Computed values

Within HSE, Ag7Cu2 [R-3] (remark: doubtful) is found to have a near-Fermi-level density of states (DOS, window half-width ≈ 0.4 eV) of 0.202 states/eV per atom. Within GGA-PBEsol, neutral V_O (6-fold site) in SrTcO3 [Imma] (simulation box of 30 atoms) is found to have a near-Fermi-level density of states (DOS, window half-width ≈ 0.4 eV) of 0.549 states/eV per atom. Neutral Co_Sn in Zr3CoAl3Sn2 [P31m] (simulation box of 27 atoms) was studied in optB88-vdW (remark: doubtful: the cells may be in different spin or electronic states, so their differences needn't come from the stated change), where its near-Fermi-level density of states (DOS, window half-width ≈ 0.4 eV) equals 0.664 states/eV per atom. Within MS1, Nb4BSi [P4/mcc] is found to have a near-Fermi-level density of states (DOS, window half-width ≈ 0.4 eV) of 0.475 states/eV per atom. Within r²SCAN+SOC, W substituting for Mo in MoAl5 [R-3c] (1 in 8) is found to have a near-Fermi-level density of states (DOS, window half-width ≈ 0.4 eV) of 0.244 states/eV per atom. Within HSE03, Cd_In in Ca2Au3InAl4 [P-4m2] (sublattice concentration 1/4) is found to have a near-Fermi-level density of states (DOS, window half-width ≈ 0.4 eV) of 0.366 states/eV per atom. Within HSEsol, Ba3LaAg4 [P4/mmm] is found to have a near-Fermi-level density of states (DOS, window half-width ≈ 0.4 eV) of 0.743 states/eV per atom. Within GGA-PBEsol, Ag_Cu (site 1 of 2) in NiCu6Zn [P4/mmm] (sublattice concentration 1/24) is found to have a near-Fermi-level density of states (DOS, window half-width ≈ 0.4 eV) of 0.369 states/eV per atom. Co substituting for Rh in TiIr6Rh [Fm-3m] (1 in 4) was studied in HISS, where its near-Fermi-level density of states (DOS, window half-width ≈ 0.4 eV) equals 0.531 states/eV per atom, its spin polarisation near the Fermi level equals 14.40 % and its max. atomic spin moment m_s equals 2.426 μB. Within GGA-PBEsol, Co substituting for Ni in V6IrNi [Pm-3] (1 in 4) is found to have a near-Fermi-level density of states (DOS, window half-width ≈ 0.4 eV) of 0.990 states/eV per atom. Within r²SCAN+D4, Al_Zn (site 3 of 5) in Ba2AgZn7 [P-4m2] (sublattice concentration 1/28) is found to have a near-Fermi-level density of states (DOS, window half-width ≈ 0.4 eV) of 0.560 states/eV per atom. H substituting for N (site 2 of 3) in TiNb2N3 [P-6m2] (5.56% H) was studied in GGA-PBEsol, where its near-Fermi-level density of states (DOS, window half-width ≈ 0.4 eV) equals 0.381 states/eV per atom. Sn_Mo in Cr3Si-type Mo3Al (sublattice concentration 1/24) was studied in r²SCAN, where its near-Fermi-level density of states (DOS, window half-width ≈ 0.4 eV) equals 0.488 states/eV per atom. Within WC, AgTeSe4 [P2/c] is found to have a near-Fermi-level density of states (DOS, window half-width ≈ 0.4 eV) of 0.425 states/eV per atom. Within HSE, Ag_Sc in discandium carbide [P-3m1] (dopant: Ag, 25%) is found to have a near-Fermi-level density of states (DOS, window half-width ≈ 0.4 eV) of 0.433 states/eV per atom. A neutral Au vacancy in La5Ru2Au [Fmmm] (32-atom cell) was studied in HSE03, where its near-Fermi-level density of states (DOS, window half-width ≈ 0.4 eV) equals 0.795 states/eV per atom.